Computed values

Au3Bi2PS6 [P-3m1] / DFT-PBE / cell volume per atom: 20.4 A^3/atom
MnPt3 [P4/mmm] / AM05 (remark: not the ground state) / formation energy: -0.30 eV/atom
Mo4SSeTe6 [P3m1] / r2SCAN+rVV10 / lattice parameter a: 3.466 Å / unit-cell edge length c: 27.67 Å / density ρ: 7.272 g/cc / average nearest-neighbor distance ⟨d_NN⟩: 2.645 Å / minimum first-shell distance around S: 2.462 Å / maximum first-shell bond length around sulfur: 2.462 Å
ordered W0.75Mo0.25O3 [Pmm2], +2.4% uniaxial strain along [010] / DFT-PBE / maximum first-shell bond length around oxygen: 1.922 Å / strain averaged over the two transverse directions: -0.917 %
SrPdO2 [P4/mmm], -1% biaxial strain in the (100) plane / DFT-PBEsol / mean density of states in a window of roughly ±0.2 eV centred on E_F: 0.506 states/eV per atom / average Fermi velocity: 2.606 10⁵ m/s / energy relative to the unstrained structure: 1.830 meV/atom / mean in-plane stress (negative in compression): -2.203 GPa
Hg2Zn3SeTe4 [Imm2], -3% biaxial strain in the (001) plane / DFT (LDA) / maximum first-shell bond length around zinc: 2.590 Å / relative change in the (001) interplanar spacing: 3.882 %
B2 MgAu [Pm-3m] / PET-OMat-S (machine-learned potential) / longitudinal sound speed in the polycrystalline material: 3.490 km s⁻¹ / shear sound speed (polycrystalline): 1.786 km s⁻¹ / θ_D from elastic constants: 227.2 K
ordered CdS0.5Te0.5 [P-4m2], +1.5% biaxial strain in the (110) plane / WC / cell volume per atom: 29.6 A^3/atom